Computed values

Task: estimate the HSE06 on r2SCAN geometries result for a Ga atom (bonded to 4 O; 2.99 Å from the defect) at interstitial H (charge +1; as a hydroxyl; nearest metals Ga at 2.5 Å, Zn at 2.5 Å, Zn at 2.7 Å, Ga at 2.8 Å and Ga at 3.0 Å) in InGaZnO4 in the amorphous state (remark: such values missed their lab check; a learned potential made the glass; includes a lasting rearrangement of the glass).
Answer: C_Q(⁷¹Ga) 18.9 MHz

Q: What does DFT-r2SCAN give for a Ga atom (with a share of the trapped electrons; neighbours O at 1.91, 2.03, 2.05 and 2.11 Å; nearest metal Ga at 2.41 Å; 4.09 Å from the defect) at interstitial H (charge -1; as a hydroxyl; nearest metals Ga at 2.5 Å, Ga at 2.6 Å, Ga at 2.6 Å, Ga at 2.7 Å and Ga at 3.0 Å) in Ga2O3 in the amorphous state (remark: such values missed their lab check; a learned potential made the glass; metals trap two of the electrons, and in HSE06 such forms are almost never as stable as charge +1)?
A: The C_Q(⁷¹Ga) is -23.6 MHz and the quadrupolar asymmetry parameter η_Q is 0.26.